Q: What does DD-PBE0 on HSE06 geometries give for F on O's site next to a vacancy of Si in alpha-quartz SiO2 in P3221 (charge 0, spin 1/2, about C1 symmetry, nucleus: F with 1 Si at 1.58 Å, part of the defect, 3.15 Å from the atom with the most spin)?
A: The a_iso(¹⁹F) is -1.50 MHz, the axial component b of the fluorine-19 hyperfine interaction (A∥ = a_iso + 2b) is 1.84 MHz and the local spin population from Voronoi analysis is -0.001 electrons.